At the SevenNet-0 (machine-learned potential) level, C49-titanium disilicide (-1% biaxial strain in the (100) plane) shows a lowest zone-centre optic mode frequency (negative when imaginary) of 101.1 cm⁻¹. According to PET-OMAD-S (machine-learned potential), Rb2ZnGeS4 (I-42m) has a lowest zone-centre optic mode frequency (negative when imaginary) of 55.82 cm⁻¹. According to hybrid DFT (HSE06), inverse Heusler Fe2CoSi (F-43m) (+0.75% biaxial strain in the (001) plane) (remark: doubtful: the run may have ended in a false, metastable or unconverged electronic or spin state) has a lowest zone-centre optic mode frequency (negative when imaginary) of -508.4 cm⁻¹. At the DFT-PBEsol level, Pb2ZnS3 (C2/m) shows a lowest zone-centre optic mode frequency (negative when imaginary) of -130.0 cm⁻¹. According to MACE-MPA-0 (machine-learned potential), Ti3Co2In3 (P-62m) (on the lattice of Zr3Co2In3) has a lowest zone-centre optic mode frequency (negative when imaginary) of -65.30 cm⁻¹. At the DFT (r2SCAN) level, rhombohedral ZnMg3S3Se (R3m) shows a lowest zone-centre optic mode frequency (negative when imaginary) of 44.53 cm⁻¹, a mean clamped-ion dielectric constant of 4.288, a n_avg (long-wavelength limit, mean over directions) of 2.071 and a double refraction (ne − no) of -0.027. At the DFT (LDA) level, cubic CsTaN2 (Fd-3m) (on the lattice of CsVN2) shows a lowest zone-centre optic mode frequency (negative when imaginary) of -369.9 cm⁻¹. According to BEEF-vdW, antiperovskite Sr3SnO has a lowest zone-centre optic mode frequency (negative when imaginary) of 76.21 cm⁻¹. At the hybrid DFT (HSE06) level, Pb2Ge2STe3 (R3m) shows a lowest zone-centre optic mode frequency (negative when imaginary) of 29.55 cm⁻¹. At the DFT-PBEsol level, SrMg2InSn (I4mm) (+1.8% shear strain between [110] and [001]) shows a lowest zone-centre optic mode frequency (negative when imaginary) of 69.51 cm⁻¹. At the DFT (r2SCAN) level, tetragonal TaRu3Ge2 (P4/mmm) shows a lowest zone-centre optic mode frequency (negative when imaginary) of 80.83 cm⁻¹. At the hybrid DFT (HSE06) level, cubic Ba2SnMnO6 (Fm-3m) (remark: not the ground state) shows a lowest zone-centre optic mode frequency (negative when imaginary) of 133.4 cm⁻¹. At the DFT (LDA) level, tetragonal ScRhCu2 (P4/mmm) shows a lowest zone-centre optic mode frequency (negative when imaginary) of 164.7 cm⁻¹. At the DFT-PBEsol level, tetragonal digallium pentatelluride (I4/m) (+1.5% uniaxial strain along [100]) shows a lowest zone-centre optic mode frequency (negative when imaginary) of 59.65 cm⁻¹. At the hybrid DFT (HSE06) level, rhombohedral HgZn4Se2Te3 (R3m) shows a lowest zone-centre optic mode frequency (negative when imaginary) of 24.51 cm⁻¹. At the DFT (r2SCAN) level, BaAg4Sb2 (R-3m) shows a lowest zone-centre optic mode frequency (negative when imaginary) of 36.11 cm⁻¹.